DFT results

When Bi interstitial in a-Ru₃₇Ta₃₇N₂₆ (relaxed from the largest voids, mean over sites) is calculated with PBEsol on r2SCAN geometries (remark: the same calculation in r2SCAN missed its lab check; a learned potential made the glass; single hops understate the barrier to diffusion), the Em of the easiest single hop is 3.65 eV and the dissolution energy at the saddle point of the lowest-barrier hop, relative to bulk Bi is 5.88 eV. We ran r²SCAN on Nb interstitial in a-Ti₃₅Al₁₅N₅₀ (relaxed from the largest voids, mean over sites) (remark: this method missed its lab check; a learned potential made the glass; single hops understate the barrier to diffusion) and found that its Em of the easiest single hop is 2.34 eV and its dissolution energy at the saddle point of the lowest-barrier hop, relative to bulk Nb is 2.75 eV. We ran PBEsol on r2SCAN geometries on an extra Hf atom in amorphous Ti38B25N37 (relaxed from the largest voids, mean over sites) (remark: the same calculation in r2SCAN missed its lab check; a learned potential made the glass; some hops don't start from their lowest state; single hops understate the barrier to diffusion) and found that its Em of the easiest single hop is 1.96 eV and its dissolution energy at the saddle point of the lowest-barrier hop, relative to bulk Hf is 0.18 eV. We ran r²SCAN on Si interstitial in a-Ni₅₅W₄₅ (relaxed from the largest voids, mean over sites) (remark: this method missed its lab check; a learned potential made the glass; single hops understate the barrier to diffusion) and found that its Em of the easiest single hop is 1.56 eV. We ran PBEsol on r2SCAN geometries on Bi interstitial in a-Pd₈₀Si₂₀ (relaxed from the largest voids, mean over sites) (remark: the same calculation in r2SCAN missed its lab check; a learned potential made the glass; single hops understate the barrier to diffusion) and found that its Em of the easiest single hop is 0.89 eV. When B interstitial in a-Ni₅₀Ta₅₀ (relaxed from the largest voids, mean over sites) is calculated with r²SCAN (remark: this method missed its lab check; a learned potential made the glass; single hops understate the barrier to diffusion), the Em of the easiest single hop is 1.09 eV. We ran RPBE on r2SCAN geometries on an extra Mg atom in amorphous Hf41Si11N48 (relaxed from the largest voids, mean over sites) (remark: the same calculation in r2SCAN missed its lab check; a learned potential made the glass; single hops understate the barrier to diffusion) and found that its Em of the easiest single hop is 1.26 eV and its dissolution energy at the saddle point of the lowest-barrier hop, relative to bulk Mg is 1.89 eV. We ran PBEsol on r2SCAN geometries on an extra Pt atom in amorphous Ta39Al14N47 (relaxed from the largest voids, mean over sites) (remark: the same calculation in r2SCAN missed its lab check; a learned potential made the glass; other atoms move most in some hops; single hops understate the barrier to diffusion) and found that its Em of the easiest single hop is 2.36 eV. When an extra P atom in amorphous Ni50Zr50 (relaxed from the largest voids, mean over sites) is calculated with PBEsol on r2SCAN geometries (remark: the same calculation in r2SCAN missed its lab check; a learned potential made the glass; single hops understate the barrier to diffusion), the Em of the easiest single hop is 0.91 eV. When Pd interstitial in a-TiB₂ (relaxed from the largest voids, mean over sites) is calculated with PBEsol on r2SCAN geometries (remark: the same calculation in r2SCAN missed its lab check; a learned potential made the glass; the glass settled further at some sites; single hops understate the barrier to diffusion), the Em of the easiest single hop is 1.78 eV. We ran r²SCAN on Be interstitial in a-NbN (relaxed from the largest voids, mean over sites) (remark: this method missed its lab check; a learned potential made the glass; the glass settled further at some sites; single hops understate the barrier to diffusion) and found that its Em of the easiest single hop is 1.34 eV and its dissolution energy at the saddle point of the lowest-barrier hop, relative to bulk Be is 1.09 eV. When an extra K atom in amorphous Ru80P20 (relaxed from the largest voids, mean over sites) is calculated with r²SCAN (remark: this method missed its lab check; a learned potential made the glass; a lower path may be missing; single hops understate the barrier to diffusion), the Em of the easiest single hop is 1.95 eV.